Calculated properties

| Formula | System | Functional | Remark | Infrared intensity (per cell, field normal to the surface) [km/mol] |
|---|---|---|---|---|
| hydroxyl-covered (0001) face of alpha-Al2O3 with 15.3 bridged OH groups/nm² | band of the twist of CH2 bonded to C and Si (mixed with the rock of CH3 bonded to C; one mode per cell) at the reacting site after the step O-H* + Si(nPr)Cl3 → O-Si(nPr)Cl2* + HCl, 1.4 nm² cell | r2SCAN+rVV10 | not checked against measurements; the product may have lower forms | 19 |
| hydroxylated α-cristobalite SiO2(101) (single silanols, 4.9 OH/nm²) | band of the Hf-O stretch of O bonded to Hf and In (mixed with the motion of the slab's own bonds; one mode per cell) at the reacting site after the step Hf-O-H* + InMe3 → Hf-O-InMe2* + CH4 (earlier: HfCl4 binds at O-H and loses Cl as HCl, then H2O replaces the grafted group's Cl with OH, releasing HCl (three times)), 1.6 nm² cell | r2SCAN+rVV10 | not checked against measurements; the product may have lower forms; less sure, as it couples to atoms that were held | 45 |
| β-Si3N4(0001) with 6.0 NH2 and 6.0 NH per nm² | band of the symmetric N-H stretch of weakly hydrogen-bonded NH2 bonded to Si (2 modes per cell) at the reacting site after the step N-MoF5* + NH3 → N-MoF4(NH2)* + HF (earlier: MoF6 binds at N-H and loses F as HF; one surface proton had also moved), 1.5 nm² cell | rev-vdW-DF2 | not checked against measurements; the product may have lower forms | 7.2 |
| clean (0001) surface of ruthenium | band of the O-C stretch of CH2 bonded to O and Ru (mixed with the wag of CH2 bonded to O and Ru; one mode per cell) at the reacting site after the step OMe* → H2C=O* + H* (earlier: OMe is adsorbed alone), 1.0 nm² cell | rev-vdW-DF2 | not checked against measurements; the product may have lower forms | 2.2 |
| clean (110) surface of molybdenum | band of the In-C stretch of CH3 bonded to In (one mode per cell) at the reacting site after the step InMe3 → InMe2* + Me*, 1.1 nm² cell | rev-vdW-DF2 | not checked against measurements; the product may have lower forms | 7.0 |
| bare Ir(111) | band of the C-O stretch of CO bonded to Co and Ir (one mode per cell) at the reacting site after the step CoCp(CO)2 → Co(C5H5)(CO)* + CO*, 1.0 nm² cell | r2SCAN+rVV10 | not checked against measurements; the product may have lower forms | 70 |
| otherwise hydrogen-terminated Si(111) surface | band of the rock of SiH3 bonded to Si (2 modes per cell) at the reacting site after the step Si2H6(g) → Si2H5* + H* (at two neighbouring top atoms (bare Si and bare Si)), 1.2 nm² cell | rev-vdW-DF2 | not checked against measurements; the product may have lower forms | 13 |
| amorphous InGaZnO4 with 6.9 OH per nm² | band of the Ga-O stretch of OH bonded to Ga (the lower in wavenumber of 2 such; one mode per cell) at the reacting site before the step O-ZrCl3* + H2O → O-ZrCl2(OH)* + HCl (earlier: ZrCl4 binds at O-H and loses Cl as HCl), 1.2 nm² cell | rev-vdW-DF2 | not checked against measurements; one small patch, and a learned potential made the glass; other bonds also changed, which the equation doesn't show | 13 |
| clean (111) surface of copper | band of the C-C stretch of CH bonded to two C and Cu (mixed with the C-C stretch of CH bonded to two C; the lower in wavenumber of 2 such; one mode per cell) at the reacting site after the step RuCp2 → Ru(C5H5)* + C5H5*, 0.9 nm² cell | r2SCAN+rVV10 | not checked against measurements; the product may have lower forms | 0.0 |
| hydroxylated hexagonal La2O3(0001) surface with 10.0 OH/nm² | band of the bend of OH bonded to Hf and two La (the 4th highest in wavenumber of 4 such; one mode per cell) at the reacting site before the step O-HfCl3* + H2O → O-HfCl2(OH)* + HCl (earlier: HfCl4 binds at O-H and loses Cl as HCl), 1.2 nm² cell | rev-vdW-DF2 | not checked against measurements; one of several forms of this termination; less sure, as it couples to atoms that were held | 3.9 |
| hydroxylated (-111)-oriented monoclinic HfO2 surface with 2.3 × 10¹⁴ terminal and 2.3 × 10¹⁴ bridging OH per cm² | band of the skeletal bend at Mo bonded to Cl and four O (mixed with the skeletal bend at Hf bonded to seven O; one mode per cell) at the reacting site before the step O-H* + O-MoO2Cl* → (O)2MoO2* + HCl (earlier: MoO2Cl2 binds at O-H and loses Cl as HCl), 1.3 nm² cell | DFT (PBEsol) | not checked against measurements; other bonds also changed, which the equation doesn't show; less sure, as it couples to atoms that were held | 0.3 |
| Ge(100)-(2×1) with 0.5 ML SH and 0.5 ML H (one of each on every dimer, SH all on one side of the row) | band of the rock of CH3 bonded to N (the 2nd highest in wavenumber of 3 such; 3 modes per cell) at the reacting site after the step S-H* + Hf(NMe2)4 → S-Hf(NMe2)3* + HNMe2, 1.3 nm² cell | r2SCAN+rVV10 | not checked against measurements; the product may have lower forms | 5.3 |